Computed values

Ga3 P4 [Pmn21] by r2SCAN+rVV10 => formation enthalpy -0.39 eV per atom
As1 Br1 Hg3 Se4 [P63mc], (10-13) surface by r2SCAN+rVV10 (remark: may be polar) => surface energy γ 0.41 J/m^2
Al4 Cu1 Ni3 [P4/mmm] by r²SCAN => formation enthalpy -0.57 eV per atom
As2Te3 (arsenic tritelluride) [P63], (10-10) surface by r2SCAN+D4 => surface energy γ 0.27 J/m^2
Co3IrPt2 [P4/mmm] by r²SCAN => compression modulus 236 GPa
Ti4Mn4Al [Pmma], double counting: fixed, bands: pbesol, kelvin: 600 by PBEsol+DMFT at 600 K with a fixed double counting, paramagnetic => theoretical paramagnetic-phase band gap from dynamical mean-field theory 0.0 eV, mass enhancement m*/m from DFT+DMFT 2.07, γ_DMFT per f.u. 73.7 mJ/(mol K²), largest persistent on-site moment along one axis in the paramagnetic DMFT solution 1.59 μ_B, largest instantaneous local magnetic moment along one axis from DMFT 2.48 μ_B
Hf3 Sb4 Ta1 [R3] by the RPA on the bulk modulus (on r2SCAN's orbitals) => RPA bulk modulus 141 GPa
Al1 Co2 Mn5 [P4/nmm] by r²SCAN => calculated density 6.73 g cm⁻³, E_compound − E_competing phases -3 meV atom⁻¹, cohesive energy 3.90 eV per atom, D(EF) 0.35 per eV per atom